Task: estimate the PBEsol result for a Sb substitutional on Ca (Sb_Ca) in CaFH2Rb [P4/mmm, No. 123] (sublattice concentration 1/6) (remark: doubtful: it relaxed to a cell whose proportions differ from the given one's by over 8%).
Answer: total magnetization of the cell 1 μB and maximum spin magnetic moment on a single atom 0.207 μB

Task: estimate the MS-B86bl result for a Ni substitutional on Ge (Ni_Ge) in beta-Ge3N4 [P6_3/m, No. 176] (dopant: Ni, 8.33%).
Answer: total magnetization of the cell 4 μB and maximum spin magnetic moment on a single atom 1.837 μB

Q: What does r2SCAN+rVV10 give for a Fe substitutional on Mo (Fe_Mo) (site 1 of 3) in ordered MoS0.5Te1.5 [P-6m2, No. 187] (sublattice concentration 1/12) (remark: doubtful: the moment doesn't fit the electron count, so bands are partly filled on this k-mesh)?
A: The total magnetization of the cell is 2.131 μB and the maximum spin magnetic moment on a single atom is 3.592 μB.

Task: estimate the PBEsol result for a Bi substitutional on Pb (Bi_Pb) in F6NiPb [R-3, No. 148] (sublattice concentration 1/4) (remark: doubtful: the moment doesn't fit the electron count, so bands are partly filled on this k-mesh).
Answer: total magnetization of the cell 7.67 μB and maximum spin magnetic moment on a single atom 1.650 μB

Q: What does r2SCAN give for neutral Ag on the Cr site (Ag_Cr) in AgCrS4Ti [I2_12_12_1, No. 24] (28-atom supercell) (remark: doubtful: the moment doesn't fit the electron count, so bands are partly filled on this k-mesh)?
A: The total magnetization of the cell is 8.513 μB and the maximum spin magnetic moment on a single atom is 2.885 μB.

Q: What does r2SCAN+rVV10 give for a N substitutional on O (N_O) (site 4 of 4) in Cu3Nb2O8 [P-1, No. 2] (sublattice concentration 1/16) (remark: not the ground state)?
A: The total magnetization of the cell is 5 μB and the maximum spin magnetic moment on a single atom is 0.681 μB.

Task: estimate the vdW-DF-cx result for a Mg substitutional on Mn (Mg_Mn) in CaF5Mn [C2/c, No. 15] (sublattice concentration 1/4) (remark: not the ground state).
Answer: total magnetization of the cell 11 μB and maximum spin magnetic moment on a single atom 3.314 μB

Task: estimate the mBJ result for a neutral Tl-site vacancy (V_Tl) in AlLi2Se4Tl [I-4, No. 82] (40-atom supercell).
Answer: total magnetization of the cell 1 μB and maximum spin magnetic moment on a single atom 0.325 μB

Task: estimate the rVV10 result for a Ni substitutional on W (Ni_W) in 2H-Se2W [P6_3/mmc, No. 194] (sublattice concentration 1/18) (remark: doubtful: the moment doesn't fit the electron count, so bands are partly filled on this k-mesh).
Answer: total magnetization of the cell 1.012 μB and maximum spin magnetic moment on a single atom 0.332 μB

Q: What does r2SCAN give for a Ni substitutional on In (Ni_In) in wolframite-type InO4V (sublattice concentration 1/4)?
A: The total magnetization of the cell is 3 μB and the maximum spin magnetic moment on a single atom is 1.903 μB.

Task: estimate the PBEsol result for a neutral Mg-on-Sc antisite (site 1 of 2) in MgSc2GeO6 [R3] (40-atom cell).
Answer: total magnetization of the cell 1 μB and maximum spin magnetic moment on a single atom 0.101 μB

Task: estimate the r2SCAN result for a Hf substitutional on In (Hf_In) (site 2 of 3) in AsIn3Se4Zn [P1, No. 1] (sublattice concentration 1/12) (remark: doubtful: the moment doesn't fit the electron count, so bands are partly filled on this k-mesh).
Answer: total magnetization of the cell 0.889 μB and maximum spin magnetic moment on a single atom 0.326 μB

Q: What does TASK give for a Ni substitutional on Ir (Ni_Ir) in BaH6IrNa [F-43m, No. 216] (sublattice concentration 1/4)?
A: The total magnetization of the cell is 1 μB and the maximum spin magnetic moment on a single atom is 0.481 μB.

Task: estimate the LDA result for a neutral As-site vacancy (V_As) (site 3 of 3) in Al7As5P2 [Imm2, No. 44] (28-atom supercell) (remark: doubtful: the moment doesn't fit the electron count, so bands are partly filled on this k-mesh).
Answer: total magnetization of the cell 0.513 μB and maximum spin magnetic moment on a single atom 0.134 μB

Task: estimate the LDA+U result for Ti substituting for V (site 1 of 2) in BaV2O6 [C222] (1 in 6).
Answer: total magnetization of the cell 1 μB and maximum spin magnetic moment on a single atom 0.471 μB

Q: What does r2SCAN give for Fe substituting for Zn in ZnWO4 [P2/c] (1 in 4)?
A: The total magnetization of the cell is 4 μB and the maximum spin magnetic moment on a single atom is 3.546 μB.